Calculated properties

We ran PET-MAD-S 1.6 (machine-learned potential) on Cs2WCl6 (Fm-3m) (on the lattice of Rb2WCl6) and found that its bulk modulus B is 23 GPa.

We ran Stillinger-Weber (force field) on tetragonal ZnHgSTe (No. 115) and found that its bulk modulus B is 67 GPa.